Computed values

Task: estimate the ωB97M-V//ωB97X-D3(BJ) result for gaseous Al(nBu)Cl2 (name: butyldichloroaluminium).
Answer: E(cation, optimized) − E(cation, neutral geometry) -0.96 eV

Task: estimate the ωB97M-V//ωB97X-D3(BJ) result for gaseous InMe(OMe)2 (name: dimethoxo(methyl)indium).
Answer: E(cation, optimized) − E(cation, neutral geometry) -0.85 eV

Q: What does ωB97M-V//ωB97X-D3(BJ) give for gaseous GeH2(PMe3) (name: dihydrido(trimethylphosphine)germanium)?
A: The E(cation, optimized) − E(cation, neutral geometry) is -0.76 eV.

Q: What does ωB97M-V//ωB97X-D3(BJ) give for gaseous Si(NMe2)3(OEt) (name: tris(dimethylamino)(ethoxy)silane)?
A: The E(cation, optimized) − E(cation, neutral geometry) is -0.60 eV.

Task: estimate the ωB97M-V//ωB97X-D3(BJ) result for gaseous Zn(SiH3) (name: (silyl)zinc).
Answer: E(cation, optimized) − E(cation, neutral geometry) -0.28 eV and energy change on structural relaxation of the anion after vertical electron attachment -0.22 eV

Q: What does ωB97M-V//ωB97X-D3(BJ) give for gaseous Al(tBu)Cl2 (name: (tert-butyl)dichloroaluminium)?
A: The E(cation, optimized) − E(cation, neutral geometry) is -0.89 eV.

Q: What does ωB97M-V//ωB97X-D3(BJ) give for gaseous ZrCl3(NEtMe) (name: trichloro(ethylmethylamido)zirconium)?
A: The E(cation, optimized) − E(cation, neutral geometry) is -0.64 eV and the energy change on structural relaxation of the anion after vertical electron attachment is -0.60 eV.

Task: estimate the ωB97M-V//ωB97X-D3(BJ) result for gaseous GaCl2(Me-amd) (name: dichloro(N,N'-dimethylacetamidinato)gallium).
Answer: E(cation, optimized) − E(cation, neutral geometry) -0.30 eV

Q: What does ωB97M-V//ωB97X-D3(BJ) give for gaseous Rh(PF3) (name: (trifluorophosphine)rhodium)?
A: The E(cation, optimized) − E(cation, neutral geometry) is -0.40 eV and the energy change on structural relaxation of the anion after vertical electron attachment is -0.28 eV.

Q: What does ωB97M-V//ωB97X-D3(BJ) give for gaseous BeH2 (name: beryllium dihydride)?
A: The ΔE for relaxation of the cation from the neutral geometry to a weakly bound fragment complex is -1.42 eV.

Task: estimate the ωB97M-V//ωB97X-D3(BJ) result for gaseous RhO2 (name: rhodium dioxide) (remark: spin-contaminated).
Answer: E(cation, optimized) − E(cation, neutral geometry) -0.01 eV

Q: What does ωB97M-V//ωB97X-D3(BJ) give for gaseous Ge(NCO)4 (name: tetrakis(isocyanato)germane)?
A: The E(cation, optimized) − E(cation, neutral geometry) is -0.57 eV.

Q: What does ωB97M-V//ωB97X-D3(BJ) give for gaseous BEtCl2 (name: dichloro(ethyl)borane)?
A: The E(cation, optimized) − E(cation, neutral geometry) is -0.83 eV.

Task: estimate the ωB97M-V//ωB97X-D3(BJ) result for gaseous Zr(OMe)3 (name: trimethoxozirconium).
Answer: E(cation, optimized) − E(cation, neutral geometry) -0.25 eV and energy change on structural relaxation of the anion after vertical electron attachment -0.02 eV

Q: What does ωB97M-V//ωB97X-D3(BJ) give for gaseous MoF6 (name: molybdenum hexafluoride)?
A: The E(cation, optimized) − E(cation, neutral geometry) is -1.93 eV and the energy change on structural relaxation of the anion after vertical electron attachment is -0.51 eV.

Q: What does ωB97M-V//ωB97X-D3(BJ) give for gaseous AlCl2(AsH3) (name: (arsine)dichloroaluminium)?
A: The E(cation, optimized) − E(cation, neutral geometry) is -1.16 eV and the ΔE for relaxation of the anion from the neutral geometry to a weakly bound fragment complex is -0.93 eV.

Q: What does ωB97M-V//ωB97X-D3(BJ) give for gaseous AuO (name: gold monoxide)?
A: The E(cation, optimized) − E(cation, neutral geometry) is 0.00 eV and the energy change on structural relaxation of the anion after vertical electron attachment is -0.04 eV.

Q: What does ωB97M-V//ωB97X-D3(BJ) give for gaseous TiF3 (name: titanium trifluoride)?
A: The E(cation, optimized) − E(cation, neutral geometry) is -0.43 eV and the energy change on structural relaxation of the anion after vertical electron attachment is -0.09 eV.

Q: What does ωB97M-V//ωB97X-D3(BJ) give for gaseous InMe2Ph (name: dimethyl(phenyl)indium)?
A: The E(cation, optimized) − E(cation, neutral geometry) is -0.83 eV.

Task: estimate the ωB97M-V//ωB97X-D3(BJ) result for gaseous EtCHO (name: propanal).
Answer: E(cation, optimized) − E(cation, neutral geometry) -0.07 eV

Q: What does ωB97M-V//ωB97X-D3(BJ) give for gaseous [AlI3]2 (name: aluminium triiodide dimer)?
A: The change in cation energy upon geometry optimization from the neutral structure (cation rearranges) is -0.91 eV and the ΔE$_{relax}$ of the anion (neutral geometry → rearranged minimum) is -1.34 eV.

Task: estimate the ωB97M-V//ωB97X-D3(BJ) result for gaseous Zr(NH2)4 (name: tetraamidozirconium).
Answer: E(cation, optimized) − E(cation, neutral geometry) -0.88 eV

Q: What does ωB97M-V//ωB97X-D3(BJ) give for gaseous HfCl3(NEtMe) (name: trichloro(ethylmethylamido)hafnium)?
A: The E(cation, optimized) − E(cation, neutral geometry) is -0.57 eV.

Q: What does ωB97M-V//ωB97X-D3(BJ) give for gaseous In(OMe)3 (name: trimethoxoindium)?
A: The E(cation, optimized) − E(cation, neutral geometry) is -0.96 eV and the energy change on structural relaxation of the anion after vertical electron attachment is -1.23 eV.

Q: What does ωB97M-V//ωB97X-D3(BJ) give for gaseous AlH2(SH) (name: dihydrido(sulfanyl)aluminium)?
A: The E(cation, optimized) − E(cation, neutral geometry) is -0.52 eV.

Task: estimate the ωB97M-V//ωB97X-D3(BJ) result for gaseous GeF4(NCMe) (name: (acetonitrile)tetrafluorogermanium).
Answer: ΔE for relaxation of the cation from the neutral geometry to a weakly bound fragment complex -1.47 eV

Task: estimate the ωB97M-V//ωB97X-D3(BJ) result for gaseous SiMe3(tBu) (name: (tert-butyl)trimethylsilane).
Answer: E(cation, optimized) − E(cation, neutral geometry) -0.99 eV

Task: estimate the ωB97M-V//ωB97X-D3(BJ) result for gaseous TiF(NH3) (name: amminefluorotitanium) (remark: a ground state's spin is unsure).
Answer: E(cation, optimized) − E(cation, neutral geometry) -0.14 eV and energy change on structural relaxation of the anion after vertical electron attachment -0.01 eV

Q: What does ωB97M-V//ωB97X-D3(BJ) give for gaseous PdBr2 (name: palladium dibromide)?
A: The change in cation energy upon geometry optimization from the neutral structure (cation rearranges) is -0.81 eV and the energy change on structural relaxation of the anion after vertical electron attachment is -1.20 eV.

Q: What does ωB97M-V//ωB97X-D3(BJ) give for gaseous WF (name: tungsten monofluoride)?
A: The E(cation, optimized) − E(cation, neutral geometry) is -0.21 eV and the energy change on structural relaxation of the anion after vertical electron attachment is -0.01 eV.

Task: estimate the ωB97M-V//ωB97X-D3(BJ) result for gaseous GaCl2(OSiH3) (name: dichloro(siloxo)gallium).
Answer: E(cation, optimized) − E(cation, neutral geometry) -0.99 eV and energy change on structural relaxation of the anion after vertical electron attachment -1.47 eV

Q: What does ωB97M-V//ωB97X-D3(BJ) give for gaseous Ru(CO)(CNMe) (name: carbonyl(methyl isocyanide)ruthenium) (remark: a ground state's spin is unsure)?
A: The E(cation, optimized) − E(cation, neutral geometry) is -0.46 eV and the energy change on structural relaxation of the anion after vertical electron attachment is -0.39 eV.